{"formula": "MoW2Se6", "sg": "P-6m2", "case": "(0001) in-plane biaxial strain of +0.75%", "xc": "HSE06+D3", "strain normal to the (0001) plane [%]": -0.280}
{"formula": "TaNiGa", "sg": "P-62m", "case": "+2% biaxial strain in the (0001) plane", "xc": "r²SCAN", "strain normal to the (0001) plane [%]": -2.444}
{"formula": "ZrSe2O6", "sg": "P-3m1", "case": "(0001) in-plane biaxial strain of +3%", "xc": "r2SCAN+D3(BJ)", "strain normal to the (0001) plane [%]": -4.398}
{"formula": "gurimite (V2Ba3O8)", "case": "(0001) in-plane biaxial strain of +1%", "xc": "HSE", "strain normal to the (0001) plane [%]": -0.661}